DFT results

β-silicon carbide, neutral native C interstitial (C_i), supercell of 54 atoms, under silicon-rich conditions; PBE+D3(BJ) (remark: doubtful: it includes the strain energy of another functional's geometry); formation enthalpy 7.29 eV
GaInSbAs (11-20) [R3m], thickness t = 6.5 Å; vdW-DF2 (remark: doubtful: it includes the strain energy of another functional's geometry); surface formation energy 0.41 J/m²
tetragonal silicon disulfide (110), thickness t = 17.1 Å; PBE+D3(BJ) (remark: doubtful: it includes the strain energy of another functional's geometry); surface formation energy 0.80 J/m²
GeSi3 [P-6m2], P substituting for Si (site 3 of 3), 16.7% P; LAK (remark: doubtful); total magnetization of the cell 0.171 Bohr magnetons; maximum site-projected spin moment 0.033 Bohr magnetons